DFT results

| compound | case | method | remark | thermodynamic charge transition level ε(+2/+1) referenced to the GaAs valence band maximum [eV] | thermodynamic charge transition level ε(0/-2) referenced to the GaAs valence band maximum [eV] |
|---|---|---|---|---|---|
| Ga dangling bond (backed by two As and one O) with Si in place of the Ga near the interface of Al2O3 on Ga-terminated GaAs(001) | within GaAs at 0.5 Å from interface 2, formed by Al2O3 and the lower GaAs(001) surface ending in a cation plane | TASK | one site in one model; one charge is only metastable; the same calculation in HSE06 missed its lab check | -0.33 | 1.77 |